formula  symmetry  method  computed band gap [eV]
Mg2CoAs2O8  P-1  MN12-SX  3.47
Hf1 S8 Sn1 Ti1 Zr1  P2/m  SOGGA11  0.33